Calculated properties

adsorbate-free NiSi(010) (space group Pnma, shortest lattice parameter b), etch step CCl4(g) → CCl2 (on 2 Ni) + 2 Cl (each on 1 Si), where the CCl2 is held only through its Cl, with no bond from its C to the surface (CCl4 breaking its C-Cl bond), 1.13 nm² cell / RPBE//r2SCAN+rVV10 (remark: not checked against measurements; a far lower form of the product probably exists; a structure isn't fully relaxed; the surface is metastable, as it has a lower form) / reverse barrier: 1.23 eV
SiHCl$_{3}$/Rh(111) / rev-vdW-DF2 (remark: this method missed its lab check; some starts fell apart, so it may be short-lived) / adsorption energy (negative values indicate binding): -0.54 eV / ΔE$_{form}$ with HCl, SiH$_{4}$ and H$_{2}$ gases as the energy reference: -2.96 eV
amorphous In-Zn oxide (In:Zn = 1:3), O atom (neighbours Zn at 1.90 Å (which has 3 O), Zn at 1.95 Å (4 O), In at 2.08 Å (5 O); 2.34 Å from the defect) at interstitial H (charge 0; as H on metal; nearest metals Zn at 1.7 Å, Zn at 1.9 Å, In at 2.1 Å, In at 2.7 Å and Zn at 3.1 Å) / DFT-r2SCAN (remark: a learned potential made the glass; the structure isn't a minimum in HSE06; this form is never the stable one in HSE06) / ¹⁷O isotropic hfcc: -27.2 MHz / ¹⁷O hyperfine coupling A$_{xx}$ (smallest-magnitude principal value): -9.4 MHz / ¹⁷O hyperfine tensor eigenvalue of second-largest magnitude: -9.8 MHz / ¹⁷O hyperfine principal value (largest in magnitude): -62.4 MHz
gaseous AlH2(acac), acac: acetylacetonate / PBE0-D3(BJ) / molecular dipole: 5.26 D / HOMO eigenvalue: -7.00 eV / calculated HOMO–LUMO separation: 4.95 eV / E$_{ZPE}$: 335.6 kJ/mol / standard-state entropy at 298 K: 389 J/(mol K)